vdW-DF-cx gives RuCoSi<sub>4</sub> (R-3m) (16 GPa) a density of electronic states g(E) within roughly 0.4 eV on either side of the Fermi level of 0.354 states/eV per atom. r2SCAN+rVV10 gives V<sub>5</sub>B<sub>2</sub>Si T2 phase (+2.4% uniaxial deformation along [100]) a density of electronic states g(E) within roughly 0.4 eV on either side of the Fermi level of 0.443 states/eV per atom. DFT (r2SCAN) predicts that Pt<sub>4</sub>Pd<sub>3</sub>NiSi<sub>8</sub> (Pm) (+3% biaxial strain in (001), no Poisson relaxation) has a density of electronic states g(E) within roughly 0.4 eV on either side of the Fermi level of 0.282 states/eV per atom and a mean in-plane normal stress in the tension-positive convention of 10.22 GPa. DFT (r2SCAN) gives NbO<sub>2</sub> (C2/m) a density of electronic states g(E) within roughly 0.4 eV on either side of the Fermi level of 0.256 states/eV per atom. DFT (PBEsol) gives HfZr2VS8 (Amm2) (remark: doubtful: the average over energy may be far from the value at the Fermi level itself, and can even change the other way) a density of electronic states g(E) within roughly 0.4 eV on either side of the Fermi level of 0.172 states/eV per atom. DFT (LDA) gives PdAu<sub>4</sub>Cu<sub>3</sub>Sn<sub>4</sub> (C2/m) (3 GPa) a density of electronic states g(E) within roughly 0.4 eV on either side of the Fermi level of 0.309 states/eV per atom. DFT (LDA) gives ordered Si<sub>1.5</sub>Ge<sub>0.5</sub>C (P3m1) (4.5 GPa) a density of electronic states g(E) within roughly 0.4 eV on either side of the Fermi level of 0.206 states/eV per atom. vdW-DF-C09 gives HfVTi<sub>2</sub>O<sub>8</sub> (Cmmm) (ε = +1.6% along [100], all other strain components zero) (remark: doubtful) a density of electronic states g(E) within roughly 0.4 eV on either side of the Fermi level of 0.275 states/eV per atom and a spin polarization near the Fermi level of 90.60 %. optB88-vdW predicts that HfZr<sub>2</sub>VO<sub>8</sub> (I-42m) (remark: doubtful) has a density of electronic states g(E) within roughly 0.4 eV on either side of the Fermi level of 0.201 states/eV per atom and a spin polarization near the Fermi level of 97.33 %. DFT (r2SCAN) gives BaMg14Ga (Amm2) (+1% biaxial strain in the (010) plane) a density of electronic states g(E) within roughly 0.4 eV on either side of the Fermi level of 0.454 states/eV per atom, a strain-induced change in total energy of 0.774 meV atom⁻¹ and a mean in-plane normal stress in the tension-positive convention of 0.484 GPa. DFT (PBEsol) predicts that Cr<sub>3</sub>MoO<sub>12</sub> (Pmm2) has a density of electronic states g(E) within roughly 0.4 eV on either side of the Fermi level of 0.182 states/eV per atom. DFT (PBE) gives HfMo2N3 (P63/mmc) (+3% biaxial strain in the (11-20) plane) a density of electronic states g(E) within roughly 0.4 eV on either side of the Fermi level of 0.370 states/eV per atom. GFN1-xTB (tight binding) gives W<sub>2</sub>MoReS<sub>8</sub> (P3m1) (4 GPa) (remark: doubtful: it relaxed to a cell whose proportions differ from the given one's by over 8%) a density of electronic states g(E) within roughly 0.4 eV on either side of the Fermi level of 0.229 states/eV per atom. DFT (r2SCAN) predicts that ReSO6 (I4/mmm) (at 7.5 GPa) has a density of electronic states g(E) within roughly 0.4 eV on either side of the Fermi level of 0.272 states/eV per atom. DFT (r2SCAN) gives Ba<sub>2</sub>Ni<sub>5</sub>Ge<sub>4</sub> (C2/m) (biaxially strained by -1.6% in the (010) plane) a density of electronic states g(E) within roughly 0.4 eV on either side of the Fermi level of 0.553 states/eV per atom, a strain-induced change in total energy of 5.156 meV atom⁻¹ and a mean in-plane normal stress in the tension-positive convention of -2.727 GPa. DFT (PBEsol) predicts that HfZrN2 (Pmmn) has a density of electronic states g(E) within roughly 0.4 eV on either side of the Fermi level of 0.252 states/eV per atom and an energy difference ΔE with respect to the C2/m ordered configuration of -2.075 meV atom⁻¹.